DFT results

1. IrGeP (space group Pmn21): mBJ (remark: doubtful: the gap is so narrow that the bands may be inverted) mean electron mass 0.86 electron masses
2. cubic LiLuPdGe (space group F4̄3m, No. 216): HSE mean electron mass 0.29 electron masses
3. AgGa3AsPSe2 (space group Pmm2), 1 + 1 superlattice: r²SCAN mean electron mass 0.09 electron masses
4. trigonal Ba₃STe₂ (space group P3̄m1, No. 164): r²SCAN mean electron mass 0.41 electron masses
5. tetragonal GaP (space group P4₂/mnm, No. 136): SCAN+rVV10 mean electron mass 0.26 electron masses [measured: GaP (F-43m): electron mass 0.25 m_e (n-type, cyclotron mass, B along [100], pulsed-field cyclotron resonance)]
6. tetragonal ReGaSi (space group P4/nmm, No. 129): r2SCAN-L mean electron mass 0.57 electron masses
7. trigonal ScAgCdP₂ (space group P3m1, No. 156): GGA-PBEsol (remark: doubtful: the gap is so narrow that the bands may be inverted) mean electron mass 0.51 electron masses
8. orthorhombic Ca₂PN₃ (space group Cmc2₁, No. 36): r²SCAN (remark: doubtful) mean electron mass 0.81 electron masses